crystal & symmetry & system & method & work function [eV] \\
\hline
IrMgNd$_{4}$ (111) surface & F$\bar{4}$3m, cubic & half a plane of Nd termination above Nd & r²SCAN & 2.63 \\
Hf$_{3}$Si (112) surface & I4/mmm, tetragonal & Hf$_{3}$Si termination above Hf$_{3}$Si & r²SCAN & 4.05 \\
Ru$_{3}$W (10$\bar{1}$1) surface & P$\bar{6}$m2, hexagonal & W termination above Ru & r²SCAN & 4.77 \\
L12 Fe$_{3}$Ge (100) surface & - & 2 Fe termination above FeGe & r²SCAN & 4.69 \\
stannite-type copper cobalt tin selenide (112) surface & - & 2.5 Se (out of 3 Se) termination above Se & r²SCAN & 5.78 \\
CGeTi$_{3}$ (010) surface & Cmcm, orthorhombic & 2 Ge termination above 2 Ti & r²SCAN & 5.12 \\
Mo$_{3}$Nb$_{4}$Ru (001) surface & Pmmm, orthorhombic & NbRu termination above NbMo & r²SCAN & 4.31 \\
Ba$_{6}$BiSe$_{4}$ (100) surface & Cmcm, orthorhombic & 0.5 Bi (out of Ba$_{6}$BiSe$_{4}$) termination above Ba$_{6}$Bi$_{0.5}$Se$_{4}$ (out of Ba$_{6}$BiSe$_{4}$) and Ba$_{6}$BiSe$_{4}$ & r2SCAN+rVV10 & 2.80 \\
Mn5Si & Cmmm & (010) surface, ending in Mn over Si & r²SCAN & 3.80 \\
ordered BaTe$_{0.5}$Se$_{2.5}$ (110) surface & Cm, monoclinic & Se termination above BaSe$_{2}$ & r2SCAN+rVV10 & 4.76 \\
CLa$_{6}$Mg$_{23}$ (110) surface & Fm$\bar{3}$m, cubic & half a plane of Mg termination above La$_{2}$Mg$_{11}$C & r²SCAN & 3.42 \\
CPV$_{2}$ MAX phase (10$\bar{1}$0) surface & P6$_{3}$/mmc, hexagonal & P (out of V$_{2}$P) termination above 2 V (out of V$_{2}$P) and 2 C & r²SCAN & 4.78 \\